Simulation summary

C13H14Cl2N2Pb (001) surface [P21/m, No. 11], top layer Cl, then 2 H by r²SCAN+rVV10 => Δz of surface Cl (positive away from the slab center) -0.16 Å
Al3Ca8 (010) surface [P-1, No. 2], top layer a half-occupied layer of Ca2Al, then Ca by r2SCAN meta-GGA => Δz of surface Al (positive away from the slab center) -0.30 Å
double perovskite WMgBa2O6 (111) surface [Fm-3m, No. 225], top layer a half-occupied layer of Mg, then BaO3 by r2SCAN meta-GGA => Δz of surface Mg (positive away from the slab center) -0.53 Å
Fe3Sr2O3Se2 (100) surface [Pbam, No. 55], top layer O, then Fe and SrSe by r2SCAN meta-GGA => Δz of surface O (positive away from the slab center) -0.39 Å
half-Heusler SnAuMg (100) surface, top layer a half-occupied layer of Au, then MgSn by r2SCAN meta-GGA => Δz of surface Au (positive away from the slab center) -0.47 Å
TiP2O6F2 [P-3m1], (0001) surface, ending in F over P by r²SCAN+rVV10 => Δz of surface F (positive away from the slab center) 0.01 Å
Sn2SrAs2 (01-12) surface [R-3m, No. 166], top layer Sn, then As by r²SCAN+rVV10 => Δz of surface Sn (positive away from the slab center) -0.36 Å
NiPbF6 (0001) surface [R-3, No. 148], top layer a half-occupied layer of Ni, then 3 F by r²SCAN+U => Δz of surface Ni (positive away from the slab center) -2.46 Å